Simulation summary

| Crystal | Symmetry | System | Functional | Result | measured |
|---|---|---|---|---|---|
| Zr2Sc2N3 | C2/m | - | DFT-r2SCAN | compression modulus 178 GPa | - |
| β-In2CdSe4 | I-4 | - | DFT-HSE06 | theoretical E_g (direct) 1.85 eV | smallest direct gap = 1.49 eV (β, absorption edge) |
| GaHf3C2 | P6_3/mmc | isolated Nb impurity | DFT-r2SCAN | niobium heat of solution -0.69 eV; enthalpy of solution of Nb at saturation 0.00 eV; misfit volume of Nb -3.1 Å^3 | - |
| AgY4Se3 | R-3m | - | r2SCAN+rVV10 | ρ_calc 5.99 g/cm^3; decomposition energy ΔE_d (compound minus competing phases) 36 meV per atom; cohesive energy of the solid 5.16 eV per atom; DOS at the Fermi level 0.42 per eV per atom | - |
| Ni13Mg2Ca3 | R-3m | - | DFT-r2SCAN | formation enthalpy -0.13 eV per atom | - |
| antiperovskite NiFe3N | - | neutral v(N) center, nitrogen-rich environment | DFT-r2SCAN | defect formation energy 0.50 eV | - |
| PtY11F36 | P1 | - | DFT-r2SCAN | maximum local moment m_max 0.55 μ_B; saturation magnetisation μ_0M_s 0.00 T; energy of the lowest non-ferromagnetic order relative to the ferromagnetic state -1 meV per magnetic atom | - |
| Zn(NO3)2·2H2O | P21/c | - | r2SCAN+D4 | ρ_calc 2.66 g/cm^3; decomposition energy ΔE_d (compound minus competing phases) -3 meV per atom | - |
| CuAu-ordered GaCuSe2 | - | - | DFT-HSE06 | theoretical VBM–CBM gap 0.95 eV | GaCuSe2 (chalcopyrite): band gap = 1.7 eV (approximate) |
| HfTa2C3 | Immm | (010) surface, slab: large | the study of adsorption in BEEF-vdW (on RPBE's structures) | Bayesian error estimate σ for the adsorption energy of oxygen (BEEF-vdW) 0.43 eV | - |
| SrNi2(AsO4)2 | I41cd | - | r2SCAN+U | mean atomic volume 11.7 Å³/atom | - |
| PtTiSi (210) surface | Pnma | slab: large | RPBE | RPBE-calculated fluorine adsorption energy ΔE_F* -1.515 eV | - |